ωB97X-D3(BJ) predicts that gaseous MgPh2 (name: diphenylmagnesium) has a distance from central Mg to ligand C of 2.076 Å and an angle C-Mg-C of 180 °.